According to rVV10, a sheet of Nb2Mo2O11 (space group R-3m) (1 layer) has an electron affinity χ of 6.47 eV.
At the HSE level, the (11-20) surface of Ga2PSb (space group P3m1) (10.2 Å film) shows an electron affinity χ of 3.65 eV.
According to mTASK, a 2D sheet of Mo2STe3 (space group Pmn21) (layer count 2) (remark: doubtful) has an electron affinity χ of 3.26 eV.
According to r²SCAN, Ba2GeO2Te2(110) surface (space group P21/m) (9.3-Å-thick slab) has an electron affinity χ of 1.99 eV.
At the r2SCAN+D3(BJ) level, a 2D sheet of Mo5S6Se4 (space group Cm) (1L nanosheet) shows an electron affinity χ of 4.18 eV.
According to HSE12s, a sheet of PtSe2 (space group R-3m) (1 layer) has an electron affinity χ of 4.21 eV.
At the r²SCAN level, Sr2SbBr(101) surface (space group I41/amd) (5.8-Å-thick slab) shows an electron affinity χ of 1.52 eV.
At the r²SCAN level, a (100) slab of beryllium zinc sulfide (BeZn3S4) (space group I-42m) (13.1-Å-thick slab) shows an electron affinity χ of 4.91 eV.
At the GGA-PBEsol level, a (010) slab of lithium thallium bromide (Li3Tl2Br5) (space group C2/m) (6.3-Å-thick slab) shows an electron affinity χ of 2.92 eV.
According to PBEsol+SOC, Ga2PAs(110) surface (space group Pca21) (9.6-Å-thick slab) has an electron affinity χ of 4.27 eV.
At the HSE level, a (11-20) slab of rubidium yttrium thallium sulfide (RbY2TlS4) (space group P-6m2) (10.0-Å-thick slab) shows an electron affinity χ of 1.68 eV.
At the r²SCAN level, Sn5SSe4(110) surface (space group C2/m) (7.9-Å-thick slab) shows an electron affinity χ of 3.78 eV.